DFT results

Ba2HgS3 (Pnma) by r²SCAN+rVV10 => hole mass (harmonic mean over directions) 0.745 m_e
MgCu2GeSe4 (I-42m) by N12 => hole mass (harmonic mean over directions) 0.186 m_e
CsY2TlS4 (#187) by WC => hole mass (harmonic mean over directions) 0.630 m_e
SnC2N2S2 (#2) by HLE16 (remark: doubtful) => hole mass (harmonic mean over directions) 1.078 m_e